First-principles data

| formula | case | theory | remark | result |
|---|---|---|---|---|
| (2×1)-O phase on Mo(110), with half a monolayer of O in threefold hollow sites | one impact of a neutral 50 eV Ar atom, incident at 75° from the normal, on a line that passes 1.77 Å from O 1.1 Å above the top and 0.94 Å from O 1.1 Å above the top, slab at 0 K, depths below the host's highest atom, negative above it | r2SCAN molecular dynamics | one trajectory, not a mean | distance between the projectile and the closest atom at time 0.8 fs 3.37 angstrom; distance between the projectile and the closest atom at time 5 fs 3.18 angstrom; distance between the projectile and the closest atom at time 9.2 fs 3.11 angstrom; distance between the projectile and the closest atom at time 13.4 fs 3.18 angstrom; distance between the projectile and the closest atom at time 17.6 fs 3.37 angstrom; distance between the projectile and the closest atom at time 21.7 fs 3.54 angstrom |
| Si0.5Ge0.5(100)-2×1 passivated with one chlorine atom per dimer atom | one impact of a neutral 15 eV Ar atom, incident along the normal, aimed at a point 0.1 Å from the middle of the widest gap between the top atoms, on a line that passes 1.85 Å from Ge 1.2 Å below the top and 0.23 Å from Ge 2.5 Å below the top, slab at 0 K, depths below the host's highest atom, negative above it | r2SCAN molecular dynamics | one trajectory, not a mean | distance between the projectile and the closest atom at time 1.3 fs 3.74 angstrom; distance between the projectile and the closest atom at time 8.9 fs 3.30 angstrom; distance between the projectile and the closest atom at time 16.6 fs 2.95 angstrom; distance between the projectile and the closest atom at time 24.3 fs 2.73 angstrom; distance between the projectile and the closest atom at time 32.2 fs 2.68 angstrom; distance between the projectile and the closest atom at time 40.2 fs 2.82 angstrom |
| initially bare TiN(100), after 2.8 exchanges per nm² of N for 3 Cl | one impact of a neutral 25 eV Ar atom, incident along the normal, aimed at a point 0.1 Å from the highest Ti atom, on a line that passes 0.10 Å from Ti at the top and 0.09 Å from N 1.9 Å below the top, slab at 0 K, depths below the host's highest atom, negative above it | r2SCAN molecular dynamics | one trajectory, not a mean | distance between the projectile and the closest atom at time 1.2 fs 4.25 angstrom; distance between the projectile and the closest atom at time 7.1 fs 3.60 angstrom; distance between the projectile and the closest atom at time 13 fs 2.95 angstrom; distance between the projectile and the closest atom at time 18.9 fs 2.30 angstrom; distance between the projectile and the closest atom at time 26.2 fs 1.62 angstrom; distance between the projectile and the closest atom at time 28.8 fs 1.52 angstrom |
| F-terminated Si(100)-(2×1) (one F per dimer atom) | one impact of a neutral 75 eV Ar atom, incident along the normal, aimed at a point 0.1 Å from the highest atom, which is F, on a line that passes 0.11 Å from F 1.5 Å above the top and 0.60 Å from Si at the top, slab at 0 K, depths below the host's highest atom, negative above it | r2SCAN molecular dynamics | one trajectory, not a mean | distance between the projectile and the closest atom at time 29.7 fs 3.13 angstrom; distance between the projectile and the closest atom at time 46.6 fs 2.73 angstrom; distance between the projectile and the closest atom at time 103.6 fs 2.75 angstrom; distance between the projectile and the closest atom at time 214.6 fs 2.81 angstrom; distance between the projectile and the closest atom at time 337.6 fs 3.03 angstrom; distance between the projectile and the closest atom at time 409.6 fs 3.47 angstrom |